When a Ba_Hf-W_Hf pair in m-HfO2 (charge +1, spin 1/2, about C1 symmetry, nucleus: Hf with 7 O at 2.00 to 2.79 Å, 2.79 Å from the atom with the most spin) is calculated with PBEsol on HSE06 geometries (remark: a lower, rearranged state exists), the net spin within the atom's Voronoi cell is -0.005 electrons.